Zn2GeSiSb2As2 (space group C2) was studied in DFT (LDA), where its max. Γ phonon freq. (computed cell) equals 359.2 cm-1 and its excess enthalpy over a mechanical mixture of I-4 Zn2GeSiAs4 and I-4 Zn2GeSiSb4 equals 30.98 meV/atom.